Formula, System, Method, Remark, AIM charge q(O) of that atom [e]
O_i in amorphous InGaZnO4, "charge -1, with O bonded to Ga at 1.88 Å, Zn at 1.92 Å, In at 2.18 Å", r2SCAN meta-GGA, a learned potential made the glass, -1.08